GAM run on SnIn2Cu2 (P-3m1, no. 164) (remark: doubtful: it relaxed to a cell whose proportions differ from the given one's by over 8%) finished: heat of formation = 0.11 eV/atom
LDA run on TiWNb2Si4 (Pmm2, no. 25) finished: average DOS within approximately ±0.2 eV of the Fermi level = 0.504 states/eV per atom
r2SCAN+rVV10 run on Co2IrNb (P4/mmm, no. 123), +0.8% biaxial strain in the (110) plane finished: average DOS within approximately ±0.2 eV of the Fermi level = 0.667 states/eV per atom, mean magnitude of the group velocity on the Fermi surface = 3.484 10⁵ m/s, strain energy = 2.851 meV per atom, average in-plane normal stress (+ tensile, − compressive) = 4.472 GPa
TM run on InMn (P4/mmm, no. 123) finished: total magnetic moment per atom = 1.45 Bohr magnetons per atom